DFT results

[r²SCAN] tin-doped rutile GeO2 (P42/mnm), 6.25% Ge-site substitution, 2.2×10²¹ cm⁻³, periodic array of neutral dopants, at the undoped r2SCAN lattice, site symmetry mmm (remark: not checked against measurements): mean bond distance between the tin atom and its first neighbours = 2.001 Å, shortest bond length around Sn = 1.997 Å, longest bond length around Sn = 2.010 Å, shift of Sn away from its nominal lattice site = 0.00 Å, mean undoped-host bond length at the substitution site = 1.888 Å